compound	symmetry	case	functional	remark	electron effective mass m* [m0]	measured
YSc4In3N8	Pm	-	revPBE	-	0.40	-
tetragonal Al3As2Sb	I-4m2	-1.5% uniaxial deformation along [001]	r²SCAN+D3(BJ)	-	0.35	-
monoclinic GeSi5	P2/m	-	DFT (PBEsol)	doubtful	0.26	-
Ga5Al3N8	P3m1	-	r²SCAN+rVV10	-	0.23	-
tetragonal ordered Zr0.5Hf0.5O2	P4/mmm	-	DFT (PBEsol)	doubtful	0.87	-
monoclinic ordered W0.5Mo0.5S0.75Se1.25	Cm	biaxial ε∥ = -1%, (100) plane	PBE+D3(BJ)	doubtful	0.48	-
marcasite FeS2	Pnnm	-1% biaxial strain in the (001) plane	DFT (PBE)	-	1.48	-
orthorhombic Sn2Zn3O5	Imm2	-	DFT (PBE)	-	0.54	-
monoclinic ordered ScTa0.5Nb0.5O4	P2	[010], [100] shear strain component = +4.5%	DFT-LDA	-	2.01	-
tetragonal AuBr	I4_1/amd	-	PBE+D3	-	0.80	-
orthorhombic CsO3Cl	Pnma	biaxial ε∥ = +2.4%, (001) plane	DFT (PBEsol)	-	2.05	-
monoclinic Mg3Pb3S4Se2	Cm	-	DFT (PBEsol)	-	0.29	-
orthorhombic AlB3N4	Amm2	under an applied pressure of 1.5 GPa	rVV10	-	0.81	-
LiCaHGeO4	P21	-	PBE+D3(BJ)	-	0.47	-
InGa2P3	P3m1	-	GLLB-SC	-	0.12	-
cubic Sr2CaMoO6	Fm-3m	under an applied pressure of 6 GPa	DFT (PBE)	-	0.80	-
trigonal La2YLuO6	P3m1	biaxial ε∥ = -2.25%, (0001) plane	DFT (PBE)	doubtful	1.54	-
Si6GeC5	P31m	+3% uniaxial strain along [11-20], other dimensions held	LAK	-	0.33	-
trigonal SrGeCO	P3m1	-	DFT-LDA	-	0.18	-
rhombohedral B2NP	R3m	-	GFN1-xTB (tight binding)	-	0.70	-
tetragonal GaSiTaO6	P4_2nm	under an applied pressure of 7.5 GPa	DFT (PBE)	-	0.88	-
14H-SiC	-	biaxial ε∥ = -0.8%, (0001) plane	PBE+D3(BJ)	-	0.48	unstrained SiC (alpha, wurtzite, P63mc): electron mass 0.6 m_e (300 K)
rhombohedral MgHfO3	R3m	using the MgTiO3 cell parameters	vdW-DF-cx	-	0.37	-
La2NiO4	Fmmm	-	DFT (PBE)	-	0.59	-